Computed values

At the PBEsol level, neutral antisite Ag on the La sublattice in AgRh4La2As3 (P-4m2) (supercell of 30 atoms) (remark: doubtful: it relaxed to a cell whose proportions differ from the given one's by over 8%) shows an average DOS within approximately ±0.4 eV of the Fermi level of 0.536 states/eV per atom.

At the r2SCAN level, C replacing N (next to 6 Nb) in ordered Ta0.6Nb0.4N (P-6m2) (doped with 20% carbon) shows an average DOS within approximately ±0.4 eV of the Fermi level of 0.299 states/eV per atom.

At the PBEsol level, S replacing Se (next to 4 Cu) in ordered Cu2Te0.5Se2.5 (Pmmn) (1/20 substitution) shows an average DOS within approximately ±0.4 eV of the Fermi level of 0.552 states/eV per atom.

At the optB88-vdW level, TiNbMoCu (F-43m) shows an average DOS within approximately ±0.4 eV of the Fermi level of 0.895 states/eV per atom.